Computed values

Crystal; Space group; Case; Method; Remark; Result
AgF; P6_3/mmc; -; LDA; -; "average DOS within approximately ±0.2 eV of the Fermi level 0.449 states/eV per atom; average vF 1.353 10⁵ m/s"
Sc6IrCo5(010) surface; Cmmm; 13.1 Å slab; vdW-DF-cx; doubtful; E_vac − EF 3.5 eV
TiW4(100) surface; I4/m; 10.6 Å slab; EAM (force field); -; specific surface energy 2.4 J m⁻²
Pd2In(001) surface; Pnma; 8.2 Å slab; HSE06; doubtful: it includes the strain energy of another functional's geometry; specific surface energy 1.3 J m⁻²